Computed values

In2Al5P6As (space group R3m), biaxial ε_∥ = +1.5%, (11-20) plane | DFT-PBEsol (remark: doubtful) | electron effective mass m*: 0.35 m_e
antimony telluride (Sb2Te3) (space group P-3m1), uniaxially strained by +3% along [1-100] | r2SCAN+D3(BJ) | calculated direct gap E_g,dir: 0.275 eV